pristine AlN (10$\bar{1}$0) facet, Ru atom (bonded to 5 C, and to 2 N and 2 Al of the surface) of adsorbed RuCp2 (with a ligand detached from its metal), adsorbed at an areal density of 1.08/nm² by PBEsol ΔSCF on r²SCAN+rVV10 geometries (remark: not checked against measurements; partly dissociated, with a bond stretched by over 18%; less sure for a transition metal in a compound) → core-level Ru 3d5/2 binding-energy shift (relative to Ru bonded to 10 C in gaseous RuCp2) 0.25 eV